Simulation summary

| crystal | symmetry | functional | result |
|---|---|---|---|
| Cs₂KScBr₆ | Fm-3m | r2SCAN+rVV10 | energy above hull (E_hull) 14 meV per atom; E_coh per atom 3.60 eV per atom; D_calc 3.75 g/cc |
| KMnCr₂O₈ | P-1 | r2SCAN+U shifted to the HSE06 gap | 589 nm refractive index for polarization 34° off the c-axis 2.15; refractive index n at 30° from [100] (λ = 589 nm) 2.19; refractive index at 589 nm nearly normal to the ac plane 2.32 |
| CdTi(SO4)3 | R3c | r²SCAN | conduction-band density-of-states effective mass 14 m0; effective conduction band density of states (300 K) 1.3e+21 cm^-3; ΔE to next CB 0.00 eV; hole effective mass mh* 13 m0; density-of-states mass md* for holes 20 m0; valence band effective density of states Nv at 300 K 2.2e+21 cm^-3 |
| Sc₇Zr₂ | Cmcm | r²SCAN | n(Sc 3d) per atom summed over filled states 1.8; band center ε_3d − EF of occupied Sc states -0.91 eV; n(Zr 4d) per atom summed over filled states 3.3; band center ε_4d − EF of occupied Zr states -0.98 eV |
| V6MnRh | Amm2 | r²SCAN | elastic stiffness constant C44 56.5 GPa; elastic stiffness constant C55 126 GPa; elastic stiffness constant C66 58.7 GPa |
| Ca₂Pd₅Si₃ | Ibam | r²SCAN | n(Pd 4d) per atom summed over filled states 9.4; band center ε_4d − EF of occupied Pd states -3.74 eV; n(Si 3p) per atom summed over filled states 3.0; band center ε_3p − EF of occupied Si states -3.56 eV |
| MgMn₂Pt₉ | P4/mmm | r²SCAN | absolute local spin moment on Mn including SOC 4.04 μB |
| Al₂SbO₆ | P4₂/mnm | r²SCAN | optical reflectivity R at 450 nm 5 %; optical reflectivity R at 550 nm 4 %; optical reflectivity R at 633 nm 8 %; optical reflectivity R at 650 nm 8 % |
| BaPt₃Al₂ | P6/mmm | r²SCAN | plasma frequency ωp 5.62 eV; √⟨v_F²⟩ 7.89 ×10⁵ m/s; figure of merit ρ0λ 13.9 ×10⁻¹⁶ Ω m²; minimum unscreened plasma frequency 3.71 eV; maximum plasma energy ħω_p 8.19 eV; figure of merit ρλ along the optimal transport axis 7.50 ×10⁻¹⁶ Ω m² |
| FeTi₃S₆ | R-3 | r²SCAN | Vzz(Fe) -5.50 ×10²¹ V/m²; EFG asymmetry parameter η at the Fe site 0.00; Vzz(S) 3.07 ×10²¹ V/m²; EFG asymmetry parameter η at the S site 0.17; unsigned quadrupole coupling constant (QCC) of S 5.15 MHz; highest pure quadrupole resonance frequency of sulfur 2.59 MHz |
| SrNiIrAs2 | I-4m2 | r²SCAN | logarithmic volume derivative of the magnetic moment 0.93; bulk modulus 81.0 GPa |
| C₅H₆N₂O₃ | P2₁/c | r2SCAN+rVV10 | avg. Bader charge (C) 0.59 e; avg. Bader charge (H) 0.37 e; avg. Bader charge (O) -1.23 e; avg. Bader charge (N) -0.73 e |
| Sc₆FeBi₂ | P-62m | r²SCAN | unscreened Drude plasma frequency ħω_p 1.71 eV; lowest bare plasma energy over all polarisations 1.66 eV; lowest-energy plasmon 14.52 eV; solar absorptance of an opaque sample 51 %; luminous transmittance T_lum for a 10 nm thin film 33 %; spectral extent of optical hyperbolicity 0.00 eV |
| NiPd₂Sn₄ | R-3m | r²SCAN | D(EF) 0.34 per eV per atom |
| LuNi4As2 | P42/mnm | r²SCAN | elastic stiffness constant C11 225 GPa; elastic stiffness constant C12 126 GPa; elastic stiffness constant C13 132 GPa; elastic stiffness constant C33 269 GPa; elastic stiffness constant C44 79.0 GPa; elastic stiffness constant C66 78.9 GPa |
| Ag₂CoCl₄ | I-42m | r2SCAN+U+rVV10 | avg. Bader charge (Ag) 0.61 e; avg. Bader charge (Co) 1.22 e; avg. Bader charge (Cl) -0.61 e |